When intermetallic Ca3Pt2In [No. 71] is calculated with DFT (r2SCAN), the permittivity at 633 nm (ε1) is -2.1 and the permittivity at 633 nm (ε2) is 9.8.

We ran DFT (r2SCAN) on TlCrAsO6 [C2] and found that its calculated least direct gap is 0.29 eV and its calculated band gap with spin-orbit coupling is 0.29 eV.

When BaCaZn17 [R3m] is calculated with DFT (r2SCAN), the mean Bader charge (Ba) is 1.07 e, the mean Bader charge (Ca) is 1.38 e and the mean Bader charge (Zn) is -0.14 e.

When intermetallic Ca5Pt2Au [No. 140] is calculated with DFT (r2SCAN), the interband ε2 (3 eV) is 4.8 and the interband ε2 (5 eV) is 4.6.